With DD-RSH-CAM, we obtain for InGa2AlO6 (R-3) a calculated minimum vertical band gap of 6.202 eV. As measured, CaO (Fm-3m) has a refractive index of 1.838 (free lime in clinker). As measured, CaO (NaCl type, Fm-3m) has an electronic permittivity of 3.28. With DFT-PBEsol, we obtain for calcium oxide (CaO) (Pm-3m) an average ε_∞ of 4.579, a zero-frequency electronic refractive index (directional average) of 2.140 and a Δn (n_e − n_o) of 0.000. Calculations on BSi2As (I-42d) with DFT (r2SCAN) yield a unit-cell parameter a of 5.084 Å, a c lattice constant of 10.04 Å, a theoretical density of 3.631 g/cc and a mean distance to the closest neighbouring atom of 2.117 Å. Calculations on CdHg3STe3 (Amm2) (+1.6% biaxial strain in the (001) plane, other dimensions held) with HISS yield a calculated minimum vertical band gap of 0.428 eV, an E_strained − E_unstrained of 5.354 meV/atom and an average in-plane stress (σ_xx + σ_yy)/2 (tensile > 0) of 1.618 GPa. With DFT-PBEsol, we obtain for YLuNi2Sb2 (P-4m2) (1 + 1 superlattice) a direction-averaged lattice contribution to the thermal conductivity at 300 K of 6.726 W/mK, a phonon thermal conductivity perpendicular to the c-axis at 300 K of 6.810 W/mK, a c-axis lattice thermal conductivity at 300 K of 6.558 W/mK and a mean κ_lat of the monoisotopic crystal at T = 300 K of 6.827 W/mK. With DFT (r2SCAN), we obtain for SnSi2 (I4_1/amd) (+0.8% biaxial strain in the (110) plane) an atomic volume of 25 Å³/atom. Calculations on chalcopyrite CuBSe2 (I-42d) (-4.5% uniaxial strain along [001], other dimensions held) with TASK yield a calculated minimum vertical band gap of 1.790 eV. Calculations on Lu3GaN (Pm-3m) (on the lattice of Sc3GaN) with hybrid DFT (HSE06) yield a calculated band-gap energy of 0.0 eV. Calculations on PdRuF6 (R-3) (+1% biaxial strain in the (0001) plane, other dimensions held) with DFT (r2SCAN) (remark: doubtful: two programs disagree under PBEsol) yield a density of states within about 0.2 eV of the Fermi energy of 0.565 states/eV per atom and an E_strained − E_unstrained of 0.669 meV/atom. With r2SCAN+D4, we obtain for BaCaS2O8 (R-3) a total (electronic + ionic) dielectric constant of 8. Calculations on ZnPt2Ga (I4/mmm) with PET-OMat-S (machine-learned potential) yield an atomic volume of 15 Å³/atom. Calculations on Mg6HgO7 (Immm) with DFT-PBEsol yield a hole effective mass (harmonic mean over directions) of 2.357 m_0, a Voigt–Reuss–Hill shear modulus of 83.96 GPa, a VRH Young's modulus of 213.0 GPa, a Poisson's ratio (Hill) of 0.268 and a longitudinal sound velocity v_l (polycrystalline) of 7.048 km/s. Calculations on ordered Cs0.5Rb0.5Br (P-6m2) (3 + 3 superlattice) with DFT (r2SCAN) yield an average ε_∞ of 2.445, a zero-frequency electronic refractive index (directional average) of 1.564 and a Δn (n_e − n_o) of 0.031. As measured, MgS (niningerite, Fm-3m) has a formation enthalpy of -348 kJ/mol (298.15 K). With DFT-PBEsol, we obtain for magnesium sulfide (MgS) (P4_2/mnm) an enthalpy of formation of -1.4 eV atom⁻¹. With hybrid DFT (HSE06), we obtain for Ti2Pt (I4/mmm) a bulk elastic modulus of 181 GPa. With DFT (r2SCAN), we obtain for LiYS2 (I41/amd) (+0.8% biaxial strain in the (001) plane) a frequency of the lowest Γ-point optical mode (negative values denote imaginary frequencies) of 107.5 cm⁻¹, an average ε_∞ of 5.424, a zero-frequency electronic refractive index (directional average) of 2.329 and a Δn (n_e − n_o) of -0.037.